DFT results

compound; space group; case; functional; remark; result
amorphous InGaZnO4 of low density (4.75 g/cm³); -; "Ga atom (bonded to 5 O; to 4 O without the defect; 2.44 Å from the defect) at interstitial H (charge -1; as a hydroxyl; nearest metals Ga at 2.4 Å, Zn at 2.6 Å, In at 2.8 Å, Zn at 3.3 Å and Zn at 3.4 Å)"; LAK on r2SCAN geometries; "such values missed their lab check; a learned potential made the glass; metals trap two of the electrons, and in HSE06 such forms are almost never as stable as charge +1; includes a lasting rearrangement of the glass"; ⁷¹Ga QCC (C_Q) -31.2 MHz
monoclinic HfO2; P21/c; N on O's site, charge +2, spin 1/2, on the O site with 3 Hf at a mean 2.08 Å, about C1 symmetry, nucleus: Hf with 6 O at 2.05 to 2.23 Å and 1 N at 2.24 Å, 2.24 Å from the atom with the most spin; HSE06 hybrid DFT; the isotropic part lacks core polarization; "¹⁷⁷Hf Fermi contact hyperfine interaction -15.8 MHz; axial part (A∥ − A_iso)/2 of the ¹⁷⁷Hf hyperfine tensor -0.85 MHz"
amorphous SiO2 with 4.1 OH/nm²; -; "RuO4 adsorbed on a full inhibitor layer of CF3COOH (bound by CF3COOH + OH* → C2O2F3* + H2O; 3.4 per nm²), less one molecule per cell,, 1.45 nm² cell"; optB88-vdW//r2SCAN+rVV10; "not checked against measurements; one patch of a glass that a learned potential made; the slab has a lower form"; molecular adsorption energy (negative if bound) -0.53 eV